Computed values

When a sheet of SnH2F2 (P21) (2 layers) is calculated with rVV10, the ionization energy is 6.07 eV.
When a freestanding sheet of SnPt₂S₂Se₄ (C2/m) (2 layers) is calculated with rVV10, the ionization energy is 5.67 eV.
When the (112̄0) surface plane of La₂AsBi (R3̄m) (8.9 Å film) is calculated with BEEF-vdW, the ionization energy is 3.76 eV.
We ran r²SCAN+SOC on the (100) surface plane of CsCuS (Cmcm) (10.5 Å film) and found that its ionization energy is 2.19 eV.
We ran HISS on the (010) surface plane of BaCF (C2/m) (8.7 Å film) and found that its ionization energy is 5.39 eV.
When the (100) surface plane of FrPbBi (Imm2) (10.3 Å film) is calculated with DFT (PBEsol), the ionization energy is 3.06 eV.
We ran HISS on the (010) surface of Ag2AuGaF6 (C2/m) (8.5 Å film) and found that its ionization energy is 8.03 eV.
When the (100) surface plane of Mg₂CdZn₂Se₅ (I4̄m2) (6.2 Å film) is calculated with PBEsol+D3, the ionization energy is 5.57 eV.
When a freestanding sheet of ordered PtS₀.₇₅Se₁.₂₅ is calculated with r²SCAN+D3(BJ)-ATM (remark: doubtful), the ionization energy is 6.03 eV.
When the (001) surface plane of perovskite SrIrO₃ (11.0 Å film) is calculated with r2SCAN meta-GGA, the ionization energy is 5.12 eV.
We ran HSE06+D3 on a freestanding sheet of WMoS₂Te₂ (P2/m) (3 layers) (remark: doubtful) and found that its ionization energy is 4.08 eV.
When the (100) surface of CaWO4 (I41/amd) (7.4 Å film) is calculated with HSE06 hybrid DFT, the ionization energy is 8.65 eV.
When the (110) surface plane of M-type GdTaO₄ (C2/c) (4.8 Å film) is calculated with DFT (PBEsol), the ionization energy is 5.15 eV.
We ran SCAN+rVV10 on a freestanding sheet of ordered In₀.₂₅Ga₀.₇₅Se (remark: doubtful) and found that its ionization energy is 6.12 eV.
We ran HSE06 hybrid DFT on the (100) surface plane of GeS₂ (Fdd2) (6.4 Å film) and found that its ionization energy is 6.18 eV.
We ran mTASK on the (010) surface plane of Ba₂PdPH (P2₁/m) (8.8 Å film) and found that its ionization energy is 1.86 eV.